Compound & Space group & System & Functional & Result \\
\hline
KOsOF$_{4}$ & C2/m & 189Os Mössbauer spectrum & r2SCAN & signed quadrupole coupling constant (QCC) of Os -24.72 mm/s; EFG V$_{zz}$ (Os) -34.7 ×10²¹ V/m²; EFG asymmetry (Os) 0.28 \\
CsK2OsBr8 & P2/m & 189Os Mössbauer spectrum & r2SCAN+rVV10 & signed quadrupole coupling constant (QCC) of Os 25.33 mm/s; EFG V$_{zz}$ (Os) 35.6 ×10²¹ V/m²; EFG asymmetry (Os) 0.08 \\
AcNiOsO$_{6}$ & P312 & 189Os Mössbauer spectrum & r2SCAN & signed quadrupole coupling constant (QCC) of Os -21.28 mm/s; EFG V$_{zz}$ (Os) -29.9 ×10²¹ V/m²; EFG asymmetry (Os) 0.00 \\
Ba3OsO6 & P-1 & 189Os Mössbauer spectrum & r2SCAN & signed quadrupole coupling constant (QCC) of Os -12.29 mm/s; EFG V$_{zz}$ (Os) -17.3 ×10²¹ V/m²; EFG asymmetry (Os) 0.08 \\
OsRbO₄ & I4₁/a & 189Os Mössbauer parameters & r2SCAN & signed quadrupole coupling constant (QCC) of Os -9.96 mm/s; EFG V$_{zz}$ (Os) -14.0 ×10²¹ V/m²; EFG asymmetry (Os) 0.00 \\
Rb$_{5}$RuO$_{4}$ & P4/nmm & 99Ru Mössbauer spectrum & r2SCAN+rVV10 & signed quadrupole coupling constant (QCC) of Ru 0.36 mm/s; EFG V$_{zz}$ (Ru) 4.64 ×10²¹ V/m²; EFG asymmetry (Ru) 0.00 \\
PbOsO$_{3}$ & Fd$\bar{3}$m & 189Os Mössbauer spectrum & r2SCAN & signed quadrupole coupling constant (QCC) of Os -7.61 mm/s; EFG V$_{zz}$ (Os) -10.7 ×10²¹ V/m²; EFG asymmetry (Os) 0.62 \\
Ca$_{2}$YOsO$_{6}$ & P2$_{1}$/c & 189Os Mössbauer spectrum & r2SCAN & signed quadrupole coupling constant (QCC) of Os -2.18 mm/s; EFG V$_{zz}$ (Os) -3.06 ×10²¹ V/m²; EFG asymmetry (Os) 0.94 \\
Na$_{4}$OsN$_{3}$ & Cc & 189Os Mössbauer spectrum & r2SCAN & signed quadrupole coupling constant (QCC) of Os 28.45 mm/s; EFG V$_{zz}$ (Os) 39.9 ×10²¹ V/m²; EFG asymmetry (Os) 0.29 \\
Y$_{5}$Os$_{2}$O$_{12}$ & C2/m & 189Os Mössbauer spectrum & r2SCAN & signed quadrupole coupling constant (QCC) of Os -26.13 mm/s; EFG V$_{zz}$ (Os) -36.7 ×10²¹ V/m²; EFG asymmetry (Os) 0.86 \\
KSr$_{2}$OsO$_{5}$ & Immm & 189Os Mössbauer spectrum & r2SCAN & signed quadrupole coupling constant (QCC) of Os 10.81 mm/s; EFG V$_{zz}$ (Os) 15.2 ×10²¹ V/m²; EFG asymmetry (Os) 0.56 \\
RbKOsCl$_{6}$ & P312 & 189Os Mössbauer spectrum & r2SCAN+rVV10 & signed quadrupole coupling constant (QCC) of Os -25.40 mm/s; EFG V$_{zz}$ (Os) -35.7 ×10²¹ V/m²; EFG asymmetry (Os) 0.89 \\
BaOsH$_{9}$ & P6$_{3}$/mmc & 189Os Mössbauer spectrum & r2SCAN & signed quadrupole coupling constant (QCC) of Os -1.57 mm/s; EFG V$_{zz}$ (Os) -2.20 ×10²¹ V/m²; EFG asymmetry (Os) 0.00 \\
Ho$_{2}$OsB$_{6}$ & Pbam & 189Os Mössbauer spectrum & r2SCAN & signed quadrupole coupling constant (QCC) of Os 4.18 mm/s; EFG V$_{zz}$ (Os) 5.86 ×10²¹ V/m²; EFG asymmetry (Os) 0.94 \\
NaSn3SbTe5 & R3m & 121Sb Mössbauer spectrum & r2SCAN+rVV10 & signed quadrupole coupling constant (QCC) of Sb -0.04 mm/s; EFG V$_{zz}$ (Sb) 0.091 ×10²¹ V/m²; EFG asymmetry (Sb) 0.00 \\
Rb$_{3}$OsO$_{5}$ & Cmcm & 189Os Mössbauer spectrum & r2SCAN & signed quadrupole coupling constant (QCC) of Os -38.23 mm/s; EFG V$_{zz}$ (Os) -53.7 ×10²¹ V/m²; EFG asymmetry (Os) 0.58 \\
Sc$_{2}$NiOs$_{3}$ & R$\bar{3}$m & 189Os Mössbauer spectrum & r2SCAN & signed quadrupole coupling constant (QCC) of Os -13.35 mm/s; EFG V$_{zz}$ (Os) -18.7 ×10²¹ V/m²; EFG asymmetry (Os) 0.79 \\
filled skutterudite NdOs$_{4}$As$_{12}$ & - & 189Os Mössbauer spectrum & r2SCAN & signed quadrupole coupling constant (QCC) of Os 10.86 mm/s; EFG V$_{zz}$ (Os) 15.2 ×10²¹ V/m²; EFG asymmetry (Os) 0.00 \\
EuMnOsP2 & I-4m2 & 189Os Mössbauer spectrum & r2SCAN & signed quadrupole coupling constant (QCC) of Os 6.61 mm/s; EFG V$_{zz}$ (Os) 9.27 ×10²¹ V/m²; EFG asymmetry (Os) 0.33 \\
K$_{3}$NaOs$_{2}$O$_{9}$ & P6$_{3}$/mmc & 189Os Mössbauer spectrum & r2SCAN & signed quadrupole coupling constant (QCC) of Os -8.61 mm/s; EFG V$_{zz}$ (Os) -12.1 ×10²¹ V/m²; EFG asymmetry (Os) 0.97 \\
Ra$_{2}$CaOsO$_{6}$ & Fm$\bar{3}$m & 189Os Mössbauer spectrum & r2SCAN & signed quadrupole coupling constant (QCC) of Os -8.49 mm/s; EFG V$_{zz}$ (Os) -11.9 ×10²¹ V/m²; EFG asymmetry (Os) 0.00 \\
Sr$_{6}$Os$_{2}$ON$_{6}$ & R$\bar{3}$ & 189Os Mössbauer spectrum & r2SCAN & signed quadrupole coupling constant (QCC) of Os 24.14 mm/s; EFG V$_{zz}$ (Os) 33.9 ×10²¹ V/m²; EFG asymmetry (Os) 0.00 \\
Hg$_{2}$OsF$_{8}$ & P$\bar{1}$ & 189Os Mössbauer spectrum & r2SCAN & signed quadrupole coupling constant (QCC) of Os 12.29 mm/s; EFG V$_{zz}$ (Os) 17.3 ×10²¹ V/m²; EFG asymmetry (Os) 0.56 \\
Sr$_{4}$RhSb & C2/c & 121Sb Mössbauer spectrum & r2SCAN & signed quadrupole coupling constant (QCC) of Sb -2.86 mm/s; EFG V$_{zz}$ (Sb) 6.52 ×10²¹ V/m²; EFG asymmetry (Sb) 0.45 \\
CsOsTaO6 & Imma & 189Os Mössbauer spectrum & r2SCAN & signed quadrupole coupling constant (QCC) of Os -10.26 mm/s; EFG V$_{zz}$ (Os) -14.4 ×10²¹ V/m²; EFG asymmetry (Os) 0.45 \\
Ho$_{3}$Os & Pnma & 189Os Mössbauer spectrum & r2SCAN & signed quadrupole coupling constant (QCC) of Os 9.89 mm/s; EFG V$_{zz}$ (Os) 13.9 ×10²¹ V/m²; EFG asymmetry (Os) 0.14 \\
Ti5Os2 & R-3m & 189Os Mössbauer spectrum & r2SCAN & signed quadrupole coupling constant (QCC) of Os -0.65 mm/s; EFG V$_{zz}$ (Os) -0.91 ×10²¹ V/m²; EFG asymmetry (Os) 0.00 \\
LiPb$_{2}$OsO$_{6}$ & I4/m & 189Os Mössbauer spectrum & r2SCAN & signed quadrupole coupling constant (QCC) of Os -3.39 mm/s; EFG V$_{zz}$ (Os) -4.76 ×10²¹ V/m²; EFG asymmetry (Os) 0.00 \\
CaBiOsO$_{6}$ & P$\bar{3}$1c & 189Os Mössbauer spectrum & r2SCAN & signed quadrupole coupling constant (QCC) of Os 10.08 mm/s; EFG V$_{zz}$ (Os) 14.1 ×10²¹ V/m²; EFG asymmetry (Os) 0.00 \\
Na$_{2}$GeOsO$_{6}$ & P1 & 189Os Mössbauer spectrum & r2SCAN & signed quadrupole coupling constant (QCC) of Os -15.05 mm/s; EFG V$_{zz}$ (Os) -21.1 ×10²¹ V/m²; EFG asymmetry (Os) 0.41 \\
osmium(VIII) oxide & C2/c & 189Os Mössbauer spectrum & r2SCAN+rVV10 & signed quadrupole coupling constant (QCC) of Os 0.41 mm/s; EFG V$_{zz}$ (Os) 0.57 ×10²¹ V/m²; EFG asymmetry (Os) 0.04 \\
OsCl$_{4}$F$_{2}$ & P$\bar{1}$ & 189Os Mössbauer spectrum & r2SCAN+rVV10 & signed quadrupole coupling constant (QCC) of Os 3.11 mm/s; EFG V$_{zz}$ (Os) 4.37 ×10²¹ V/m²; EFG asymmetry (Os) 0.35 \\